First-principles data

With DFT-r2SCAN, we obtain for TaAlPb2O6 (P4/mmm) ((001) in-plane biaxial strain of +1%, no out-of-plane cell relaxation) (remark: doubtful) a CBM effective mass of 0.45 m_0.